Calculations on the reaction CH₃CH₂I* → CH₂CH₂I* + H* on Ru(0001) precovered with 1.3 COD per nm² (1.59 nm² cell, cod: 1,5-cyclooctadiene) with harmonic transition-state theory on r2SCAN+rVV10//rev-vdW-DF2 (remark: the same calculation in rev-vdW-DF2 missed its lab check on clean surfaces' barriers; any barrier to entering the layer is left out; the saddle is mainly another motion than the bond's breaking; may be too fast, as any rise to the separated fragments isn't counted; a reactant or product has no intact minimum; further bonds break past the saddle) yield a log10 of the unblocked reaction probability per gas-surface encounter at 300 °C (no blocking by the layer) of 0.0.